Calculated properties

## PbSnSSe (#160), Sb_Pb center, 1/7 substitution
GGA-PBEsol results
cell parameter a: 4.176 Å
c: 20.52 Å
average distance from the dopant site to its 6 nearest neighbors: 2.858 Å
ΔV_atom/V_atom: -0.623 %

## potassium iodide (KI) (#221)
GGA-PBEsol results
cell parameter a: 4.227 Å